DFT results

Within transition-state theory on rev-vdW-DF2//r2SCAN+rVV10 (no better than guessing on published processes), the initial uptake of bis(ethylcyclopentadienyl)ruthenium after the inhibitor acetylacetone (enol) (100 Pa; a layer with a one-molecule gap in each cell wherever it stays) on clean Ru(0001) vs. β-Si₃N₄(0001) (6.0 OH/nm², 6.0 NH/nm²) (10 Pa precursor partial pressure) (remark: this method missed its lab check on sticking probabilities; first steps on ideal surfaces, not a film's selectivity; the slab has a lower form; this approach missed its lab check on selectivity; uptake on Ru(0001) may be too high) is found to have a log10 of the uptake rate on Ru(0001) over that on hydroxylated Si3N4 (150 °C) of 20.7, a log10 of the uptake rate on Ru(0001) over that on hydroxylated Si3N4 (250 °C) of 15.5 and a log10 of the uptake rate on Ru(0001) over that on hydroxylated Si3N4 (350 °C) of 12.0.